HSE06 run on K2ZnSi2O6 (C222_1) finished: computed smallest direct band-gap energy E_g,dir = 5.90 eV, computed band-gap energy (incl. SOC) = 5.90 eV
HSE06 run on Ga2SbTe4Cl7 (P2_1/c) finished: computed smallest direct band-gap energy E_g,dir = 1.91 eV, computed band-gap energy (incl. SOC) = 1.71 eV, computed spin-orbit-corrected direct band-gap energy = 1.71 eV
HSE06 run on In3AsO7 (C2221) finished: computed smallest direct band-gap energy E_g,dir = 2.79 eV, computed band-gap energy (incl. SOC) = 2.54 eV
HSE06 run on FeSn2F6 (P2_1/c) finished: computed smallest direct band-gap energy E_g,dir = 3.52 eV, computed band-gap energy (incl. SOC) = 3.49 eV
HSE06 run on Ba2CdNpO6 (P21/c) finished: computed smallest direct band-gap energy E_g,dir = 3.68 eV
HSE06 run on K3Ni2AsO6 (C2/m) finished: computed smallest direct band-gap energy E_g,dir = 4.29 eV
HSE06 run on Cs5NbS4F2 (Amm2) finished: computed smallest direct band-gap energy E_g,dir = 3.75 eV, computed band-gap energy (incl. SOC) = 3.75 eV
HSE06 run on plutonium tribromide (C2/m) finished: computed smallest direct band-gap energy E_g,dir = 2.84 eV
r2SCAN+rVV10 run on Cs3Ca2CdBr9 (P-3m1) finished: computed smallest direct band-gap energy E_g,dir = 4.11 eV
HSE06 run on Na2Y2SnS6 (C2/m) finished: computed smallest direct band-gap energy E_g,dir = 2.58 eV, computed band-gap energy (incl. SOC) = 2.33 eV, computed spin-orbit-corrected direct band-gap energy = 2.58 eV
r2SCAN run on NaLiMgO2 (P3m1) finished: computed smallest direct band-gap energy E_g,dir = 3.71 eV
HSE06 run on FeTi5(PO4)6 (P1) finished: computed smallest direct band-gap energy E_g,dir = 1.32 eV